First-principles data

When a Fe-on-Al substitution in AlN (net charge: +2, number of unpaired electrons: 3) is calculated with r2SCAN + T-matrix (remark: not checked against measurements; the defect's scattering is probably a little low; a charged defect's resonance can depend on the cell's size; leaves out scattering by the defect's spin or reorientation; rough, as its electronic state depends on the k-points; the force constants are rough), the lowest resonant phonon-scattering frequency (sharp or broad, from the scattering phase shifts) is 6.2 THz.
We ran PBEsol (partly with r2SCAN force constants) + T-matrix on interstitial B in zinc-blende InP in F-43m (charge +1) (remark: not checked against measurements; the defect's scattering is probably a little low; a charged defect's resonance can depend on the cell's size) and found that its lowest resonant phonon-scattering frequency (sharp or broad, from the scattering phase shifts) is 1.3 THz.
We ran HSE06 (partly with r2SCAN force constants) + T-matrix on a C-on-Hf substitution in monoclinic HfO₂ in P2₁/c (uncharged defect, carbon relaxed away from the ideal site, effectively an interstitial with an adjacent vacancy) (remark: not checked against measurements; the host's anharmonic force constants fit less well than usual) and found that its lowest resonant phonon-scattering frequency (sharp or broad, from the scattering phase shifts) is 4.4 THz.
When an Y-on-C substitution in 4H-SiC (4H structure, yttrium relaxes away from the quasi-cubic carbon site, net charge +2, 1 electron unpaired) is calculated with HSE06 (partly with r2SCAN force constants) + T-matrix (remark: not checked against measurements; the defect's scattering is probably a little low; a charged defect's resonance can depend on the cell's size; leaves out scattering by the defect's spin or reorientation; from a small supercell, whose images affect the defect strongly), the lowest resonant phonon-scattering frequency (sharp or broad, from the scattering phase shifts) is 2.8 THz.